crystal, symmetry, system, method, remark, result, observed
orthorhombic Ba6SiGeO2, "Imm2, No. 44", at 2 GPa, HSE06, -, wavenumber of the lowest-lying optical phonon at the Brillouin zone centre (negative if imaginary) 11.34 1/cm, -
Al4SiC4, P63mc, +2% uniaxial strain along [1-100], r2SCAN, -, wavenumber of the lowest-lying optical phonon at the Brillouin zone centre (negative if imaginary) 84.75 1/cm, -
CsKNa2Te2, P4mm, +2.4% biaxial strain in the (110) plane, PET-OMat-S (machine-learned potential), -, wavenumber of the lowest-lying optical phonon at the Brillouin zone centre (negative if imaginary) 42.42 1/cm, -
Z phase (TaCrN), -, +1% biaxial strain in the (100) plane, MACE-MPA-0 (machine-learned potential), -, wavenumber of the lowest-lying optical phonon at the Brillouin zone centre (negative if imaginary) 73.54 1/cm, -
In3GaAsSb3, Pm, on the lattice of In3GaPSb3, r2SCAN, -, wavenumber of the lowest-lying optical phonon at the Brillouin zone centre (negative if imaginary) 29.73 1/cm, -
orthorhombic Y-Sn compound YSn, "Cmcm, No. 63", -, r2SCAN, -, wavenumber of the lowest-lying optical phonon at the Brillouin zone centre (negative if imaginary) 72.30 1/cm, -
trigonal InB2P3, "P3m1, No. 156", -, r2SCAN, -, wavenumber of the lowest-lying optical phonon at the Brillouin zone centre (negative if imaginary) 45.28 1/cm, -
tetragonal hafnium tungsten antimonide (Hf2WSb), "P4/mmm, No. 123", -, PBEsol, -, wavenumber of the lowest-lying optical phonon at the Brillouin zone centre (negative if imaginary) 91.71 1/cm; phonon-limited in-plane resistivity ρab at 300 K 41.76 μΩ cm; c-axis resistivity due to electron-phonon scattering at 300 K 20.11 μΩ cm; λep 0.552; electron MFP at 300 K 3.951 nm, -
rhombohedral Sr-Ca-Pt-Zn compound SrCaPt3Zn, "R3m, No. 160", "+1.5% uniaxial strain along [1-100], other dimensions held", MACE-MPA-0 (machine-learned potential), -, wavenumber of the lowest-lying optical phonon at the Brillouin zone centre (negative if imaginary) 70.90 1/cm, -
HfSnSe2Te2, C2/m, -, HSE06+D3(BJ), -, wavenumber of the lowest-lying optical phonon at the Brillouin zone centre (negative if imaginary) 28.36 1/cm, -
rhombohedral cadmium mercury telluride (Cd3HgTe4), "R3m, No. 160", at 1 GPa, PBEsol, -, wavenumber of the lowest-lying optical phonon at the Brillouin zone centre (negative if imaginary) 18.90 1/cm, -
cubic Fe-Co-Ga compound Fe2CoGa, "F-43m, No. 216", -, HSE06, "doubtful: the run may have ended in a false, metastable or unconverged electronic or spin state", wavenumber of the lowest-lying optical phonon at the Brillouin zone centre (negative if imaginary) 117.5 1/cm, -
chalcopyrite silver aluminum selenide, -, -, r2SCAN, -, wavenumber of the lowest-lying optical phonon at the Brillouin zone centre (negative if imaginary) 27.74 1/cm; ε∞ (isotropic average) 6.099; directionally averaged long-wavelength refractive index 2.470, refractive index = 2.47 (chalcopyrite)
NaAgGa2Te4, I-4, -2.25% biaxial strain in the (001) plane, PET-OMat-S (machine-learned potential), -, wavenumber of the lowest-lying optical phonon at the Brillouin zone centre (negative if imaginary) 24.12 1/cm, -
monoclinic BeIn2SnAs2P2, "C2, No. 5", at 2 GPa, PET-OMat-S (machine-learned potential), -, wavenumber of the lowest-lying optical phonon at the Brillouin zone centre (negative if imaginary) 66.08 1/cm, -
tetragonal Y-Zn compound Y2Zn, "I4/mcm, No. 140", -, PBEsol, -, wavenumber of the lowest-lying optical phonon at the Brillouin zone centre (negative if imaginary) 46.99 1/cm, -
BaSrCa2Sb2O, I4mm, "-3.6% biaxial strain in the (001) plane, other dimensions held", HSE06, -, wavenumber of the lowest-lying optical phonon at the Brillouin zone centre (negative if imaginary) 66.55 1/cm, -
orthorhombic V2NbCN2, "Imm2, No. 44", -, PBEsol, -, wavenumber of the lowest-lying optical phonon at the Brillouin zone centre (negative if imaginary) 154.1 1/cm; λep 0.278; electron MFP at 300 K 8.073 nm, -
Sn2MoS2Se4, P-3m1, -, rVV10, -, wavenumber of the lowest-lying optical phonon at the Brillouin zone centre (negative if imaginary) 20.19 1/cm, -
Pt4Ag, I4/m, on the lattice of Pt4Cu, r2SCAN, -, wavenumber of the lowest-lying optical phonon at the Brillouin zone centre (negative if imaginary) 120.4 1/cm, -
tetragonal Gd-In-Al compound GdInAl3, "I4mm, No. 107", -, HSE03, not the ground state, wavenumber of the lowest-lying optical phonon at the Brillouin zone centre (negative if imaginary) 54.65 1/cm, -
rhombohedral cadmium zinc sulfide (CdZn6S7), "R3m, No. 160", -, PBE0, -, wavenumber of the lowest-lying optical phonon at the Brillouin zone centre (negative if imaginary) 32.91 1/cm, -
trigonal RaMgAsH, "P3m1, No. 156", -, PBEsol, -, wavenumber of the lowest-lying optical phonon at the Brillouin zone centre (negative if imaginary) 88.69 1/cm; ε∞ (isotropic average) 8.514; directionally averaged long-wavelength refractive index 2.918, -
tetragonal Rb2CaCl2I2, "I4/mmm, No. 139", at 6 GPa, r²SCAN+D4, -, wavenumber of the lowest-lying optical phonon at the Brillouin zone centre (negative if imaginary) 42.85 1/cm; ε∞ (isotropic average) 3.206; directionally averaged long-wavelength refractive index 1.791; Δn (ne − no) 0.052, -